HSE06 hybrid DFT gives MgHg3SeSTe2 [Cm] a formation enthalpy of -0.52 eV atom⁻¹.
r2SCAN meta-GGA gives Na₂UBr₆ [Fm3̄m] (remark: doubtful: the cells may be in different spin or electronic states, so their differences needn't come from the stated change) a formation enthalpy of -1.64 eV atom⁻¹.
MACE-MPA-0 (machine-learned potential) predicts that ScCuNiGe₂ [I4̄m2] has a formation enthalpy of -0.50 eV atom⁻¹.
PET-MAD-S 1.6 (machine-learned potential) gives Si₃GeC₄ [Cm] (Cm order with 42% unlike pairs) a formation enthalpy of -0.16 eV atom⁻¹.
HSE06 hybrid DFT gives Fe3Co3Pd2 [Fmmm] (remark: doubtful: it includes the strain energy of another functional's geometry) a formation enthalpy of -0.19 eV atom⁻¹.
rev-vdW-DF2 predicts that TaW₃S₅Te₃ [P3m1] has a formation enthalpy of -0.63 eV atom⁻¹.
DFT-LDA predicts that Ti₃IrPd₂Ge₂Si [Amm2] has a formation enthalpy of -0.82 eV atom⁻¹.
r2SCAN meta-GGA gives BaAuLiGe2 [I-4m2] a formation enthalpy of -0.58 eV atom⁻¹.
DFT (PBEsol) gives ScPtAgAl [F4̄3m] a formation enthalpy of -0.77 eV atom⁻¹.
PBEsol+D3(BJ) predicts that Ga₂Si₂S₅O [Cm] (remark: doubtful: it includes the strain energy of another functional's geometry) has a formation enthalpy of -0.87 eV atom⁻¹.
optB88-vdW predicts that TiV₂C₂ [R3̄m] (remark: doubtful: it includes the strain energy of another functional's geometry) has a formation enthalpy of -0.71 eV atom⁻¹.
MS-PBEl gives Nb₃Fe₂Au [P4/mmm] (remark: doubtful: it includes the strain energy of another functional's geometry) a formation enthalpy of -0.08 eV atom⁻¹.
DFT (PBEsol) gives SrCd₄Ge₃ [P4/mmm] a formation enthalpy of -0.17 eV atom⁻¹.
HSE06+D3(BJ) predicts that TiAs₄ [Cmmm] has a formation enthalpy of -0.25 eV atom⁻¹.
HSE06 hybrid DFT gives BaNiIrSi₂ [I4̄m2] (remark: doubtful: it includes the strain energy of another functional's geometry) a formation enthalpy of -0.68 eV atom⁻¹.
BLYP gives TaNb₂W₄Cr [R3̄m] (remark: doubtful: it includes the strain energy of another functional's geometry) a formation enthalpy of 0.03 eV atom⁻¹.
SCAN gives HfAuCu₄ [F4̄3m] (remark: doubtful: it includes the strain energy of another functional's geometry) a formation enthalpy of -0.33 eV atom⁻¹.
AM05 gives rubidium hexafluorotantalate [R3̄m] (remark: doubtful: it includes the strain energy of another functional's geometry) a formation enthalpy of -3.23 eV atom⁻¹.
DFT (PBEsol) gives InGaAl5As7 [R3m] a formation enthalpy of -0.37 eV atom⁻¹.
DFT (PBEsol) predicts that Pd₃Au₈ [C2/m] has a formation enthalpy of -0.09 eV atom⁻¹.
HSE06 hybrid DFT predicts that Ge₃Si₅C₈ [P3m1] (remark: doubtful: it includes the strain energy of another functional's geometry) has a formation enthalpy of 0.56 eV atom⁻¹.
RPA@r²SCAN gives hafnium monosilicide [Fm3̄m] a formation enthalpy of -0.46 eV atom⁻¹. Experimentally, HfSi (Pnma) has a formation enthalpy of -142 kJ/mol (298 K).
PET-OMat-S (machine-learned potential) gives WRu3CoSi5 [P4mm] a formation enthalpy of -0.41 eV atom⁻¹.
DFT (PBEsol) predicts that Ti₅Pt₄Au [P4/mmm] has a formation enthalpy of -0.83 eV atom⁻¹.
HSE06 hybrid DFT predicts that lithium metagermanate [Imm2] has a formation enthalpy of -1.99 eV atom⁻¹.
r2SCAN meta-GGA gives Zn₂TiTe₄ [I4̄2m] a formation enthalpy of -0.52 eV atom⁻¹.
PET-OMat-S (machine-learned potential) gives MgLu₂S₃ [P3̄m1] a formation enthalpy of -1.71 eV atom⁻¹.
r2SCAN meta-GGA gives In₄BPAs₄ [Imm2] a formation enthalpy of -0.12 eV atom⁻¹.
r2SCAN meta-GGA gives Hg8SeTe7 [Pmm2] a formation enthalpy of -0.20 eV atom⁻¹.
DFT (PBEsol) predicts that Co5Ga3 [Cmmm] has a formation enthalpy of -0.21 eV atom⁻¹.
SevenNet-l3i5+D3(BJ) (machine-learned potential) gives C₂H₅N₃O₃ [Cc] a formation enthalpy of -0.47 eV atom⁻¹.
HSE06 hybrid DFT gives AuCuSb [F4̄3m] a formation enthalpy of -0.02 eV atom⁻¹.